[r²SCAN with a full core hole] a-In-Zn-O (cation ratio In:Zn = 1:1), O atom (neighbours Zn at 1.91 Å (which has 4 O), In at 2.15 Å (5 O), In at 2.19 Å (6 O), In at 2.20 Å (6 O)), quenched structure 3, no defects, broadening of 1 eV, energy axis shifted so the ZnO peak matches experiment (remark: not checked against measurements; a learned potential made the glass): peak cross-section of the O K-edge absorption (1st of 2 peaks) = 1.01 Mb, peak cross-section of the O K-edge absorption (2nd of 2 peaks) = 0.92 Mb
[optB88-vdW//rev-vdW-DF2] the reaction Al(N(CH3)2)Cl* → Al(N(CH3)2)* + Cl* on Al-terminated θ-CuAl2(001) (remark: this method puts whole depositions too far uphill): reaction energy (each species adsorbed separately) = 0.59 eV
[DFT-HSE06] beta-trisilicon tetranitride [No. 176], (C_N + O_i) complex, charge 0, spin 1/2, on the N site with 3 Si at a mean 1.74 Å, about Cs symmetry, nucleus: O with 1 C at 1.37 Å, part of the defect and with the most spin: net p spin on the atom (in its PAW sphere) = 0.556 electrons
[DFT-r2SCAN] Σ19 (331)[1-10] symmetric tilt grain boundary in diamond-cubic Si: shortest Si-Si distance = 2.29 Å
[RPBE//rev-vdW-DF2] the reaction CHCCH* → CHC* + CH* on Mo(321) (remark: not checked against measurements): reaction energy (each species adsorbed separately) = -0.39 eV
[ωB97M-V//PBE0-D3(BJ)] the gas-phase reaction PdCp(allyl) + HF → Pd(allyl)F + CpH (remark: not checked against measurements; the saddle lies below the separated products; the barrier from the reactants' complex may be much higher): activation enthalpy at 298 K (one step, from separated reactants) = 40.2 kJ/mol, Gibbs energy of activation at 298 K and 1 bar (one step, from separated reactants) = 82 kJ/mol, Gibbs energy of activation at 500 K and 1 bar (one step, from separated reactants) = 111 kJ/mol, Gibbs energy of activation at 700 K and 1 bar (one step, from separated reactants) = 140 kJ/mol
[HSE06-D3(BJ)//r²SCAN+rVV10] α-cristobalite SiO2 cut along the (101) plane and hydroxylated to 4.9 Q³ Si–OH groups per nm², etch step (*O)3SiCl + HF(g) → (*O)3SiF + HCl(g) (HF replacing Cl), computational cell spanning 1.63 nm² in the surface plane (remark: not checked against measurements): adsorption energy before reaction (negative if bound) = -0.68 eV, reaction energy (from the separated reactants to the separated products) = -0.43 eV, reaction energy (from the separated reactants to the adsorbed products, before desorption) = -0.76 eV, desorption energy of the gaseous product = 0.34 eV
[r²SCAN + defect scattering theory] gold [No. 225], off-center O on the Au site: residual resistivity in the dilute limit = 7.78 μΩ cm per at.%